Relaxed structures from a DFT study of Ge on Ga's site at the threading edge (a-type) dislocation in GaN (P63mc)

They can include metastable forms and reference structures, such as a clean host or a free molecule. Learned potentials proposed many of the starting structures, and made any amorphous part.

The defect in the dipole's cell (Ga339GeN340, charge +1), relaxed in r2SCAN:
680
Lattice="27.1075 0 -0.0001 1.6682 27.6389 -0.0003 0 0 10.3674" pbc="T T T"
Ga 19.481 0.196 0.002
Ga 22.841 0.234 0
Ga 16.116 0.288 0
Ga 26.239 0.382 0
Ga 12.715 0.484 0
Ga 2.54 0.554 0
Ga 5.941 0.694 -0.001
Ga 9.313 0.668 0
Ga 22.661 16.644 0
Ga 19.657 16.659 0.001
Ga 1.464 17.227 0
Ga 13.751 17.235 0
Ga 18.465 19.733 0.016
Ga 23.85 19.708 0.017
Ga 26.87 19.939 0.006
Ga 15.443 19.962 0.006
Ga 2.873 20.086 0.001
Ga 12.343 20.103 0.001
Ga 6.029 20.168 -0.001
Ga 9.195 20.175 -0.001
Ge 21.131 22.325 0.032
Ga 24.729 22.546 0.016
Ga 17.554 22.582 0.016
Ga 28.111 22.722 0.002
Ga 14.192 22.766 0.002
Ga 4.326 22.852 0
Ga 7.614 22.908 -0.001
Ga 10.893 22.879 -0.001
Ga 19.408 25.141 0.014
Ga 22.873 25.115 0.014
Ga 26.288 25.287 0.005
Ga 16 25.351 0.005
Ga 2.577 25.459 0.002
Ga 12.62 25.534 0.001
Ga 5.945 25.588 0
Ga 9.28 25.618 0
Ga 21.164 19.16 0.141
N 18.025 8.426 1.944
N 21.158 8.38 1.944
N 24.296 8.43 1.943
N 14.93 8.563 1.943
N 27.403 8.573 1.941
N 3.317 8.799 1.932
N 11.913 8.778 1.935
N 6.134 9.196 1.883
N 9.095 9.176 1.886
N 19.626 11.175 1.937
N 22.693 11.173 1.936
N 16.586 11.308 1.938
N 25.739 11.305 1.937
N 1.625 11.537 1.935
N 13.598 11.531 1.936
N 4.56 11.831 1.918
N 10.667 11.819 1.92
N 7.617 11.944 1.914
N 21.159 13.919 1.927
N 18.145 14.034 1.931
N 24.177 14.022 1.931
N 15.177 14.29 1.937
N 27.148 14.283 1.937
N 3.019 14.526 1.932
N 12.202 14.525 1.933
N 6.071 14.662 1.929
N 9.158 14.661 1.93
N 19.676 16.719 1.919
N 22.644 16.701 1.918
N 16.754 17.041 1.938
N 25.566 17.021 1.938
N 1.454 17.246 1.94
N 13.762 17.257 1.941
N 4.512 17.387 1.939
N 7.613 17.435 1.938
N 10.711 17.392 1.939
N 21.168 19.491 1.929
N 23.902 19.749 1.934
N 18.418 19.776 1.935
N 15.424 19.977 1.945
N 26.89 19.951 1.944
N 2.88 20.089 1.946
N 12.336 20.109 1.946
N 6.031 20.167 1.946
N 9.193 20.175 1.946
N 21.123 22.337 1.925
N 19.481 0.169 1.967
N 22.834 0.202 1.965
N 16.125 0.257 1.967
N 26.232 0.343 1.963
N 12.724 0.449 1.967
N 2.535 0.517 1.964
N 9.317 0.643 1.971
N 5.941 0.669 1.97
N 17.84 2.917 1.96
N 21.153 2.888 1.959
N 24.482 2.946 1.959
N 14.499 3.032 1.962
N 0.749 3.083 1.96
N 11.097 3.233 1.967
N 4.168 3.271 1.966
N 7.635 3.444 1.98
N 19.528 5.624 1.953
N 22.787 5.63 1.953
N 16.264 5.696 1.955
N 26.067 5.715 1.954
N 12.963 5.848 1.96
N 2.286 5.876 1.958
N 5.703 6.149 1.97
N 9.559 6.121 1.971
N 17.559 22.543 1.97
N 24.726 22.505 1.969
N 14.189 22.747 1.961
N 28.115 22.698 1.96
N 4.327 22.833 1.957
N 7.613 22.892 1.956
N 10.891 22.864 1.958
N 19.437 25.113 1.975
N 22.844 25.085 1.974
N 26.273 25.246 1.968
N 16.015 25.314 1.969
N 2.571 25.424 1.963
N 12.626 25.507 1.965
N 5.942 25.562 1.963
N 9.282 25.596 1.964
Ga 19.49 2.027 2.591
Ga 16.147 2.112 2.591
Ga 22.828 2.055 2.59
Ga 26.199 2.184 2.591
Ga 12.759 2.299 2.593
Ga 2.495 2.359 2.593
Ga 5.926 2.531 2.596
Ga 9.334 2.507 2.596
Ga 21.158 4.734 2.588
Ga 17.878 4.763 2.589
Ga 24.446 4.789 2.588
Ga 0.662 4.919 2.588
Ga 14.577 4.877 2.588
Ga 4.056 5.111 2.592
Ga 11.203 5.077 2.593
Ga 7.642 5.313 2.632
Ga 16.429 7.537 2.59
Ga 19.577 7.465 2.589
Ga 22.743 7.471 2.589
Ga 25.899 7.553 2.589
Ga 1.901 7.699 2.589
Ga 13.331 7.677 2.59
Ga 4.911 7.912 2.589
Ga 10.319 7.89 2.59
Ga 21.159 10.211 2.589
Ga 18.067 10.26 2.59
Ga 24.254 10.263 2.589
Ga 15.02 10.404 2.589
Ga 27.31 10.411 2.588
Ga 3.196 10.638 2.583
Ga 12.03 10.623 2.584
Ga 6.113 10.985 2.582
Ga 9.114 10.971 2.583
Ga 19.622 12.993 2.588
Ga 22.695 12.991 2.588
Ga 16.588 13.138 2.588
Ga 25.736 13.133 2.588
Ga 1.608 13.379 2.585
Ga 13.613 13.375 2.585
Ga 4.58 13.641 2.586
Ga 10.644 13.632 2.586
Ga 7.614 13.743 2.585
Ga 21.156 15.717 2.585
Ga 18.126 15.849 2.586
Ga 24.193 15.833 2.587
Ga 15.185 16.131 2.587
Ga 27.139 16.121 2.588
Ga 3.024 16.351 2.589
Ga 12.196 16.352 2.589
Ga 6.075 16.479 2.588
Ga 9.151 16.479 2.588
Ga 19.714 18.521 2.579
Ga 22.605 18.496 2.579
Ga 16.845 18.878 2.594
Ga 25.473 18.853 2.595
Ga 1.378 19.077 2.592
Ga 13.835 19.09 2.592
Ga 4.477 19.214 2.589
Ga 10.745 19.22 2.589
Ga 7.613 19.262 2.588
Ga 23.125 21.447 2.59
Ga 19.166 21.488 2.584
Ga 26.508 21.747 2.589
Ga 15.789 21.78 2.589
Ga 2.712 21.91 2.588
Ga 12.499 21.934 2.588
Ga 5.986 21.996 2.588
Ga 9.241 22.005 2.588
Ga 21.135 24.211 2.577
Ga 24.61 24.34 2.597
Ga 17.669 24.382 2.597
Ga 28.026 24.526 2.593
Ga 14.269 24.583 2.592
Ga 4.289 24.667 2.591
Ga 7.617 24.729 2.59
Ga 10.93 24.702 2.591
Ga 19.455 26.984 2.593
Ga 22.831 26.956 2.593
Ga 26.235 27.09 2.593
Ga 16.05 27.164 2.593
Ga 2.537 27.261 2.593
Ga 5.933 27.408 2.592
Ga 9.29 27.445 2.592
Ga 12.65 27.356 2.593
Ga 7.609 8.459 2.713
N 21.158 4.746 4.546
N 17.882 4.774 4.547
N 24.443 4.805 4.545
N 0.655 4.941 4.547
N 14.584 4.892 4.549
N 16.438 7.531 4.535
N 19.579 7.465 4.536
N 22.741 7.472 4.536
N 25.89 7.551 4.533
N 1.881 7.689 4.528
N 13.35 7.663 4.53
N 4.874 7.885 4.517
N 10.353 7.862 4.52
N 7.607 8.16 4.506
N 18.063 10.249 4.531
N 21.159 10.205 4.531
N 24.258 10.253 4.53
N 15.013 10.384 4.53
N 27.316 10.394 4.528
N 3.204 10.619 4.524
N 12.021 10.601 4.525
N 6.128 10.943 4.5
N 9.098 10.926 4.502
N 19.615 12.98 4.525
N 22.701 12.979 4.524
N 16.572 13.117 4.526
N 25.752 13.114 4.525
N 1.623 13.359 4.527
N 13.598 13.353 4.528
N 4.594 13.619 4.519
N 10.629 13.609 4.52
N 7.614 13.722 4.514
N 21.155 15.697 4.513
N 18.107 15.823 4.518
N 24.212 15.81 4.517
N 15.177 16.112 4.531
N 27.146 16.104 4.53
N 3.032 16.336 4.53
N 12.188 16.335 4.53
N 6.078 16.468 4.527
N 9.147 16.466 4.527
N 22.638 18.445 4.489
N 19.679 18.466 4.491
N 25.452 18.843 4.534
N 16.863 18.865 4.534
N 1.367 19.068 4.539
N 13.845 19.078 4.539
N 4.474 19.21 4.538
N 10.749 19.214 4.538
N 7.614 19.26 4.537
N 5.984 22.008 4.548
N 9.245 22.015 4.548
N 19.49 2.041 4.554
N 16.147 2.13 4.555
N 22.828 2.074 4.553
N 26.198 2.213 4.552
N 12.758 2.325 4.558
N 2.495 2.391 4.556
N 9.332 2.528 4.567
N 5.928 2.554 4.566
N 4.05 5.136 4.556
N 11.207 5.1 4.558
N 7.64 5.324 4.59
N 19.22 21.522 4.559
N 23.062 21.491 4.561
N 15.815 21.792 4.56
N 26.479 21.763 4.56
N 2.7 21.923 4.551
N 12.511 21.943 4.551
N 21.137 24.186 4.552
N 17.677 24.404 4.564
N 24.601 24.365 4.564
N 14.275 24.605 4.558
N 28.02 24.554 4.556
N 4.287 24.691 4.554
N 7.618 24.749 4.553
N 10.933 24.721 4.554
N 19.457 26.992 4.562
N 22.829 26.966 4.562
N 26.234 27.119 4.557
N 16.05 27.189 4.559
N 2.536 27.294 4.556
N 5.935 27.435 4.558
N 12.648 27.381 4.56
N 9.29 27.468 4.559
Ga 19.481 0.199 5.183
Ga 22.841 0.235 5.184
Ga 16.117 0.288 5.184
Ga 26.239 0.382 5.184
Ga 12.715 0.484 5.184
Ga 2.54 0.554 5.184
Ga 5.941 0.694 5.183
Ga 9.313 0.669 5.184
Ga 17.839 2.94 5.18
Ga 21.155 2.912 5.18
Ga 24.486 2.974 5.179
Ga 0.751 3.116 5.179
Ga 14.496 3.061 5.18
Ga 4.169 3.307 5.179
Ga 11.093 3.267 5.179
Ga 7.633 3.458 5.181
Ga 19.529 5.635 5.177
Ga 22.787 5.643 5.177
Ga 16.268 5.706 5.176
Ga 26.065 5.728 5.174
Ga 2.28 5.89 5.169
Ga 12.967 5.858 5.171
Ga 9.555 6.146 5.167
Ga 5.705 6.18 5.167
Ga 18.025 8.418 5.179
Ga 21.159 8.376 5.179
Ga 24.297 8.424 5.178
Ga 14.932 8.547 5.179
Ga 27.4 8.559 5.178
Ga 3.309 8.777 5.176
Ga 11.92 8.755 5.177
Ga 6.164 9.139 5.154
Ga 9.062 9.118 5.156
Ga 19.621 11.158 5.181
Ga 22.698 11.157 5.181
Ga 16.574 11.286 5.18
Ga 25.75 11.285 5.179
Ga 1.636 11.514 5.176
Ga 13.585 11.506 5.176
Ga 4.58 11.802 5.171
Ga 10.645 11.789 5.172
Ga 7.617 11.918 5.169
Ga 21.158 13.893 5.182
Ga 18.127 14.004 5.181
Ga 24.194 13.994 5.182
Ga 15.158 14.262 5.178
Ga 27.166 14.257 5.178
Ga 3.038 14.503 5.178
Ga 12.183 14.5 5.178
Ga 6.078 14.645 5.176
Ga 9.15 14.644 5.177
Ga 22.66 16.649 5.183
Ga 19.658 16.664 5.183
Ga 16.742 17.015 5.182
Ga 25.577 16.997 5.183
Ga 1.464 17.226 5.184
Ga 13.751 17.235 5.183
Ga 4.519 17.375 5.182
Ga 7.613 17.426 5.181
Ga 10.704 17.378 5.182
Ga 18.453 19.748 5.192
Ga 23.863 19.723 5.195
Ga 26.874 19.939 5.189
Ga 15.439 19.962 5.188
Ga 2.875 20.086 5.185
Ga 12.341 20.103 5.185
Ga 6.03 20.169 5.183
Ga 9.195 20.175 5.183
Ga 21.128 22.325 5.201
Ga 24.719 22.531 5.196
Ga 17.565 22.567 5.193
Ga 28.113 22.722 5.188
Ga 14.191 22.766 5.187
Ga 4.327 22.852 5.184
Ga 7.614 22.908 5.183
Ga 10.892 22.879 5.184
Ga 19.434 25.136 5.184
Ga 22.847 25.111 5.184
Ga 16.005 25.348 5.188
Ga 26.282 25.285 5.189
Ga 2.576 25.459 5.186
Ga 12.621 25.534 5.185
Ga 5.945 25.589 5.184
Ga 9.28 25.619 5.184
Ga 21.164 19.178 5.321
N 19.481 0.171 7.15
N 26.231 0.342 7.147
N 2.535 0.517 7.148
N 17.84 2.917 7.144
N 21.153 2.888 7.143
N 24.482 2.945 7.143
N 14.5 3.032 7.146
N 0.749 3.082 7.144
N 4.168 3.271 7.149
N 19.528 5.624 7.137
N 22.787 5.63 7.137
N 16.264 5.696 7.139
N 26.067 5.715 7.138
N 12.963 5.848 7.144
N 2.286 5.876 7.142
N 18.025 8.426 7.128
N 21.158 8.38 7.128
N 24.297 8.43 7.127
N 14.93 8.563 7.127
N 27.403 8.573 7.125
N 3.317 8.799 7.116
N 11.913 8.778 7.118
N 6.134 9.196 7.067
N 9.095 9.176 7.07
N 19.626 11.174 7.12
N 22.693 11.173 7.12
N 16.586 11.308 7.121
N 25.739 11.305 7.12
N 1.624 11.538 7.119
N 13.598 11.531 7.12
N 4.56 11.832 7.102
N 10.667 11.819 7.104
N 7.618 11.944 7.098
N 21.158 13.918 7.111
N 18.145 14.034 7.115
N 24.177 14.022 7.114
N 15.177 14.291 7.122
N 27.147 14.284 7.121
N 3.019 14.527 7.116
N 12.202 14.525 7.117
N 6.071 14.662 7.113
N 9.158 14.661 7.113
N 19.677 16.717 7.102
N 22.643 16.699 7.1
N 16.756 17.044 7.124
N 25.564 17.025 7.123
N 1.453 17.247 7.124
N 13.762 17.258 7.124
N 4.512 17.387 7.123
N 7.613 17.436 7.122
N 10.711 17.392 7.123
N 21.168 19.491 7.114
N 18.429 19.786 7.126
N 23.889 19.763 7.127
N 15.428 19.978 7.128
N 26.886 19.952 7.128
N 2.878 20.088 7.13
N 12.338 20.108 7.13
N 6.03 20.167 7.13
N 9.194 20.175 7.13
N 14.196 22.745 7.147
N 28.108 22.696 7.146
N 4.325 22.832 7.141
N 7.613 22.892 7.14
N 10.893 22.864 7.142
N 2.569 25.423 7.147
N 12.628 25.506 7.149
N 5.942 25.562 7.147
N 9.282 25.595 7.148
N 22.833 0.2 7.15
N 16.127 0.254 7.152
N 12.725 0.447 7.151
N 9.317 0.643 7.154
N 5.941 0.669 7.154
N 11.097 3.233 7.151
N 7.635 3.444 7.164
N 5.703 6.149 7.153
N 9.56 6.121 7.155
N 21.133 22.319 7.16
N 17.584 22.536 7.161
N 24.699 22.498 7.162
N 19.449 25.107 7.16
N 22.835 25.082 7.16
N 26.27 25.244 7.152
N 16.019 25.311 7.153
Ga 19.251 21.497 7.738
Ga 23.022 21.461 7.738
Ga 21.138 24.184 7.747
Ga 19.49 2.026 7.773
Ga 16.148 2.11 7.774
Ga 22.827 2.054 7.773
Ga 26.198 2.183 7.774
Ga 12.76 2.297 7.776
Ga 2.495 2.359 7.777
Ga 5.926 2.531 7.78
Ga 9.334 2.506 7.78
Ga 21.158 4.733 7.772
Ga 17.878 4.763 7.772
Ga 24.446 4.788 7.772
Ga 0.662 4.919 7.772
Ga 14.578 4.877 7.772
Ga 4.056 5.111 7.776
Ga 11.203 5.077 7.777
Ga 7.643 5.313 7.816
Ga 16.429 7.536 7.774
Ga 19.577 7.465 7.773
Ga 22.743 7.47 7.773
Ga 25.899 7.552 7.773
Ga 1.901 7.699 7.773
Ga 13.33 7.677 7.774
Ga 4.911 7.912 7.772
Ga 10.319 7.89 7.774
Ga 21.159 10.211 7.773
Ga 18.067 10.26 7.773
Ga 24.254 10.263 7.773
Ga 15.02 10.404 7.772
Ga 27.31 10.411 7.772
Ga 3.196 10.639 7.767
Ga 12.03 10.623 7.768
Ga 6.113 10.985 7.766
Ga 9.114 10.971 7.767
Ga 19.622 12.993 7.772
Ga 22.695 12.991 7.771
Ga 16.588 13.138 7.771
Ga 25.736 13.133 7.771
Ga 1.608 13.38 7.768
Ga 13.613 13.376 7.768
Ga 4.58 13.642 7.769
Ga 10.645 13.633 7.77
Ga 7.614 13.743 7.769
Ga 21.156 15.716 7.768
Ga 18.127 15.849 7.769
Ga 24.193 15.833 7.769
Ga 15.186 16.133 7.771
Ga 27.137 16.124 7.771
Ga 3.023 16.352 7.772
Ga 12.197 16.352 7.772
Ga 6.075 16.48 7.771
Ga 9.151 16.479 7.771
Ga 19.713 18.518 7.756
Ga 22.607 18.494 7.755
Ga 16.854 18.886 7.774
Ga 25.462 18.862 7.774
Ga 1.373 19.078 7.775
Ga 13.839 19.091 7.774
Ga 4.476 19.214 7.772
Ga 10.746 19.22 7.773
Ga 7.613 19.262 7.772
Ga 26.485 21.748 7.765
Ga 15.808 21.781 7.765
Ga 2.707 21.91 7.77
Ga 12.503 21.934 7.771
Ga 5.985 21.996 7.771
Ga 9.242 22.005 7.772
Ga 24.602 24.334 7.769
Ga 17.677 24.376 7.768
Ga 28.023 24.525 7.774
Ga 14.273 24.581 7.774
Ga 4.287 24.666 7.774
Ga 7.617 24.729 7.774
Ga 10.931 24.701 7.774
Ga 19.459 26.978 7.771
Ga 22.828 26.951 7.77
Ga 26.233 27.088 7.775
Ga 16.052 27.161 7.775
Ga 2.536 27.26 7.776
Ga 5.933 27.407 7.775
Ga 9.29 27.445 7.776
Ga 12.651 27.355 7.776
Ga 7.609 8.459 7.897
N 19.49 2.038 9.738
N 16.149 2.128 9.738
N 22.826 2.072 9.736
N 26.197 2.213 9.736
N 12.759 2.325 9.742
N 2.495 2.391 9.74
N 21.158 4.745 9.73
N 17.882 4.773 9.731
N 24.442 4.804 9.729
N 0.655 4.941 9.73
N 14.584 4.891 9.733
N 4.05 5.136 9.74
N 11.208 5.1 9.741
N 16.438 7.531 9.719
N 19.579 7.464 9.72
N 22.74 7.472 9.72
N 25.89 7.55 9.717
N 1.881 7.689 9.712
N 13.35 7.663 9.714
N 4.874 7.885 9.701
N 10.353 7.862 9.704
N 7.606 8.16 9.689
N 18.063 10.248 9.714
N 21.159 10.205 9.714
N 24.259 10.253 9.714
N 15.013 10.384 9.713
N 27.316 10.394 9.712
N 3.204 10.62 9.707
N 12.021 10.601 9.709
N 6.128 10.943 9.683
N 9.098 10.926 9.686
N 19.614 12.98 9.708
N 22.701 12.978 9.708
N 16.571 13.117 9.71
N 25.752 13.114 9.709
N 1.622 13.36 9.711
N 13.598 13.354 9.712
N 4.594 13.62 9.702
N 10.63 13.609 9.703
N 7.614 13.722 9.698
N 21.155 15.696 9.697
N 18.106 15.822 9.701
N 24.212 15.808 9.7
N 15.179 16.115 9.714
N 27.144 16.107 9.714
N 3.031 16.337 9.713
N 12.189 16.335 9.714
N 6.078 16.468 9.711
N 9.147 16.467 9.711
N 22.636 18.439 9.668
N 19.681 18.46 9.67
N 16.871 18.873 9.717
N 25.444 18.851 9.716
N 1.362 19.069 9.723
N 13.849 19.08 9.723
N 4.472 19.21 9.721
N 10.75 19.215 9.722
N 7.614 19.26 9.721
N 15.829 21.79 9.74
N 26.464 21.761 9.74
N 2.696 21.923 9.735
N 12.514 21.942 9.735
N 5.983 22.008 9.731
N 9.246 22.015 9.731
N 17.675 24.403 9.743
N 24.603 24.364 9.742
N 14.275 24.604 9.741
N 28.019 24.553 9.739
N 4.287 24.69 9.737
N 7.618 24.749 9.737
N 10.933 24.721 9.738
N 19.462 26.983 9.744
N 22.823 26.956 9.743
N 26.233 27.119 9.74
N 16.051 27.189 9.742
N 2.536 27.293 9.739
N 5.935 27.434 9.742
N 12.649 27.381 9.743
N 9.29 27.468 9.743
N 9.332 2.528 9.751
N 5.928 2.554 9.75
N 7.64 5.323 9.774
N 19.324 21.55 9.757
N 22.947 21.524 9.758
N 21.138 24.131 9.765
Ga 6.164 9.14 10.338
Ga 9.062 9.118 10.34
Ga 17.84 2.94 10.364
Ga 21.154 2.912 10.364
Ga 24.485 2.974 10.363
Ga 0.751 3.116 10.363
Ga 14.496 3.06 10.363
Ga 4.169 3.307 10.363
Ga 11.093 3.267 10.363
Ga 7.633 3.458 10.365
Ga 19.529 5.635 10.361
Ga 22.787 5.643 10.361
Ga 16.268 5.706 10.359
Ga 26.064 5.728 10.358
Ga 2.28 5.89 10.353
Ga 12.968 5.858 10.354
Ga 9.555 6.147 10.351
Ga 5.705 6.18 10.35
Ga 18.025 8.418 10.363
Ga 21.159 8.376 10.363
Ga 24.297 8.423 10.362
Ga 14.933 8.547 10.363
Ga 27.4 8.559 10.362
Ga 3.309 8.777 10.359
Ga 11.92 8.755 10.361
Ga 19.621 11.158 10.365
Ga 22.698 11.157 10.364
Ga 16.574 11.285 10.364
Ga 25.751 11.284 10.363
Ga 1.636 11.514 10.359
Ga 13.585 11.506 10.36
Ga 4.58 11.802 10.355
Ga 10.645 11.789 10.355
Ga 7.617 11.918 10.353
Ga 21.158 13.891 10.366
Ga 18.126 14.003 10.365
Ga 24.194 13.993 10.366
Ga 15.158 14.263 10.361
Ga 27.166 14.258 10.361
Ga 3.038 14.503 10.362
Ga 12.183 14.5 10.362
Ga 6.078 14.645 10.36
Ga 9.15 14.644 10.36
Ga 16.743 17.015 10.365
Ga 25.576 16.997 10.365
Ga 4.519 17.375 10.366
Ga 7.613 17.426 10.364
Ga 10.704 17.378 10.366
